First-principles data

Q: What does GGA-PBE give for InTlS2-III [P6_3/mmc]?
A: The theoretical band gap is 0.5 eV.
Experimentally, InTlS2 (C2/c) has a band gap of 2.2 eV (indirect).

Q: What does GGA-PBEsol give for ZnTh2HfP2N8 [P1]?
A: The theoretical band gap is 2.1 eV.

Q: What does HSE give for orthorhombic rubidium strontium bromide (RbSrBr3) [Pnma]?
A: The theoretical band gap is 5.8 eV.

Q: What does HSE give for monoclinic thallium copper gold selenide (Tl2CuAu3Se3) [P2/c]?
A: The theoretical band gap is 1.5 eV.

Task: estimate the HSE result for monoclinic lithium titanium oxide (Li4Ti3O8) [C2].
Answer: theoretical band gap 4.6 eV

Task: estimate the HSE result for monoclinic LuCmO3 [Cm].
Answer: theoretical band gap 4.7 eV

Task: estimate the r²SCAN result for Ag5Fe3Al2S10 [C2].
Answer: theoretical band gap 0.8 eV

Task: estimate the DD-r2SCANH with spin-orbit coupling result for tetragonal indium protactinium fluoride (InPaF8) [P-4].
Answer: theoretical band gap 8.3 eV

Q: What does HSE give for Na6(C2)(CN2)2 [C2/m]?
A: The theoretical band gap is 4.6 eV.

Q: What does r²SCAN give for SrV2F6 [C2/m]?
A: The theoretical band gap is 1.7 eV.

Q: What does HSE give for Gd3GaO6 [Cmc21]?
A: The theoretical band gap is 5.3 eV.

Task: estimate the r²SCAN result for rhombohedral RhInO4H2 [R-3m].
Answer: theoretical band gap 2.0 eV

Task: estimate the HSE result for orthorhombic lithium strontium antimonide (LiSrSb) [Pnma].
Answer: theoretical band gap 1.2 eV

Q: What does r2SCAN+U give for trigonal strontium cobalt iodide (SrCo3I8) [P-3m1]?
A: The theoretical band gap is 2.1 eV.

Task: estimate the HSE result for tetragonal Mn2Sr2OSe2F2 [I4/mmm].
Answer: theoretical band gap 2.7 eV

Task: estimate the r2SCAN+rVV10 result for monoclinic MnN4H8Cl2 [C2/m].
Answer: theoretical band gap 3.0 eV

Task: estimate the HSE result for hexagonal Na2HgSn intermetallic [P6_3/mmc].
Answer: theoretical band gap 0.0 eV

Q: What does DD-RSH-CAM with spin-orbit coupling give for rhombohedral ordered AgBr0.5Cl1.5 [R-3m]?
A: The theoretical band gap is 2.7 eV.

Q: What does r2SCAN+rVV10 give for monoclinic YO2H2F [P2_1/m]?
A: The theoretical band gap is 5.2 eV.

Task: estimate the an optimally tuned hybrid result for monoclinic NaP2N3F2 [Cm].
Answer: theoretical band gap 8.1 eV

Q: What does r²SCAN give for rhombohedral copper manganese chromium selenide (CuMn2Cr2Se6) [R-3]?
A: The theoretical band gap is 0.0 eV.

Q: What does HSE give for CsRbI2 [R-3m]?
A: The theoretical band gap is 4.8 eV.

Task: estimate the HSE06+D3 result for orthorhombic perovskite InBiO3 [Pna2_1].
Answer: theoretical band gap 4.2 eV

Task: estimate the r²SCAN result for L10 CuNi.
Answer: theoretical band gap 0.0 eV